DFT results

When Na3AcBi2Se6 (C2/m) is calculated with r²SCAN + SOC, the magnitude of the valence-band spin splitting is 0.00 meV, the valence-band linear Rashba/Dresselhaus spin-splitting coefficient is 0.00 eV Å, the spin splitting of the conduction band is 0.00 meV and the conduction band spin splitting parameter α_c is 0.00 eV Å. When zinc tin arsenide (P-4m2) is calculated with r²SCAN + SOC, the magnitude of the valence-band spin splitting is 0.00 meV, the valence-band linear Rashba/Dresselhaus spin-splitting coefficient is 0.83 eV Å, the spin splitting of the conduction band is 0.00 meV and the conduction band spin splitting parameter α_c is 0.74 eV Å.